mBEEF gives AlCuNi₂ in I4/mmm (+0.5% isotropic strain within the (001) plane) a calculated band-gap energy of 0.00 eV.